DFT results

[PBEsol] ZrTi3Si8 (space group Amm2), neutral Si vacancy (next to 6 Si, 4 Ti and 2 Zr), 36-atom cell, from the pure elements: formation energy = 1.33 eV